Computed values

We ran HSE06 (partly with r²SCAN force constants) + T-matrix and Boltzmann transport on a H interstitial (Hᵢ) in baddeleyite (zirconium oxide) (direction-averaged, q = +1, n_def = 1e20 cm⁻³, carrier-phonon scattering not included) (remark: the same calculation in r2SCAN missed its lab check on dopants that give free carriers; the defect's scattering is probably a little low; the host's anharmonic force constants fit less well than usual) and found that its relative lowering of the 300 K lattice thermal conductivity is 3.7 % and its increase in inverse thermal conductivity at 300 K is 3.6 m K/kW. When substitutional Be on the Ga site (BeGa) in β-gallia (C2/m) (tetrahedrally coordinated Ga site, charge state +1, free-carrier scattering neglected, defect concentration 1 × 10²⁰ cm⁻³, directionally averaged) is calculated with HSE06 (partly with r²SCAN force constants) + T-matrix and Boltzmann transport (remark: the same calculation in r2SCAN missed its lab check on dopants that give free carriers; the defect's scattering is probably a little low), the LTC at 300 K with a 20 nm boundary MFP is 4.73 W/mK, the LTC at 300 K with a 100 nm boundary MFP is 7.08 W/mK and the LTC at 300 K with a 1000 nm boundary MFP is 10.4 W/mK. When interstitial O in cubic Y2O3 (Ia-3) (net spin 1 μB at charge +1 and 0 μB at charge 0) is calculated with DFT-r2SCAN (remark: the host also self-traps holes; such energies were too low in their lab check), the vertical optical ionization energy, hole to the valence band, initial charge state +1 is 1.36 eV. When a Ge–Li defect pair (GeGa–LiGa) in hexagonal gallium(III) nitride (net spin moment: 1 μB for charge 0, 0 μB for charge -1) is calculated with HISS (remark: from an extrapolated curve; such barriers missed their lab check, and real ones can be far lower), the classical thermal barrier for hole capture from the 1D configuration-coordinate model, starting charge state -1 is 0.06 eV. When dissolved Ta in cubic platinum dialuminide (PtAl₂) (Fm3̄m) (chemical potentials bounded by the elemental phases or spontaneous vacancy formation, competing compounds not considered) is calculated with PBEsol on r²SCAN geometries (remark: the same calculation in r2SCAN missed its lab check), the activation energy for Al-vacancy-mediated diffusion at equilibrium under Pt-rich conditions, referenced to the most stable site is 2.43 eV and the Q (V_Al mechanism, equilibrium, Al-rich, from the most stable site) is 3.73 eV. We ran r²SCAN on HSE06 geometries on Sr on Hf's site next to Sr on Hf's site in HfZrO4 (Pc) (polar orthorhombic phase, Hf and Zr in alternate (001) planes, charge -1, spin 1/2, about C1 symmetry, nucleus: Sr with 8 O at 2.34 to 3.08 Å, part of the defect, 3.51 Å from the atom with the most spin) (remark: this charge is never the stable one) and found that its ⁸⁷Sr quadrupole coupling e²Qq/h is 78.6 MHz and its Voronoi atomic spin population ρ is 0.000 electrons. We ran HISS on As on O's site in bixbyite In2O3 (Ia-3) (net spin 0 μB at charge +3 and 1 μB at charge +2, in a metastable form at charge +3) (remark: it has rearranged away from the named sites; one charge is never the lowest (negative U)) and found that its mass-weighted lattice relaxation ΔQ between the +3 and +2 charge states is 7.14 amu^½ Å and its ΔR_max between charge states +3 and +2 is 1.11 Å. We ran DFT-r2SCAN on an ordered alloy with Sn on 1 of 8 Al sites in aluminium nitride (AlN) (P6₃mc) (wz-Al₇SnN₈, charge-neutral, SG Cm, stretched along [0001] under uniaxial stress conditions) (remark: the cell distorts with no load, and only one orientation of that was followed) and found that its ε_trans along [1̄21̄0] at ε_axial = +11.9% is -1.1 % and its ε_trans along [1̄21̄0] at ε_axial = +12.5% is -1.1 %.